When Li₂NiW₂O₈ [P1̄] is calculated with DFT-r2SCAN, the theoretical density is 7.09 g/cm³, the energy above the lowest-energy combination of other phases is -7 meV per atom and the cohesive energy per atom is 5.80 eV per atom. We ran r2SCAN+U+rVV10 on Cs₂Cr₂Br₅Cl [Cmmm] and found that its theoretical density is 4.50 g/cm³ and its energy above the lowest-energy combination of other phases is 26 meV per atom.